Computed values

rhombohedral PbSnSSe in R3m, no. 160
functional: MACE-MPA-0 (machine-learned potential)
B0: 45 GPa

BaMoWO6 in P312
functional: MACE-MPA-0 (machine-learned potential)
B0: 75 GPa

tetragonal Ti4ZnGe7 in I-4m2, no. 119
functional: PBEsol
B0: 122 GPa

trigonal AcCuTeO6 in P312, no. 149
functional: MACE-MPA-0 (machine-learned potential)
B0: 112 GPa

orthorhombic La3AuAg3 in Imm2, no. 44
functional: MACE-MPA-0 (machine-learned potential)
B0: 48 GPa

monoclinic AuAgBiSe3 in P2_1/m, no. 11
functional: PBEsol
B0: 37 GPa

FeCo3Ni8 in P-31m
functional: PBEsol
B0: 232 GPa

orthorhombic Fe2Ni3Pt4 in Fmm2, no. 42
functional: EAM (force field)
B0: 198 GPa

RuCo2GeSi2 in P4mm
functional: PBEsol
B0: 208 GPa

In2AlGaSSe3 in Pm
functional: PET-MAD-S 1.6+D3(BJ) (machine-learned potential)
B0: 29 GPa

rhombohedral LaAg2Zn in R-3m, no. 166
functional: PET-OMAD-S (machine-learned potential)
B0: 64 GPa

tetragonal NaAg2AsO4 in I-42m, no. 121
functional: MACE-MPA-0 (machine-learned potential)
B0: 56 GPa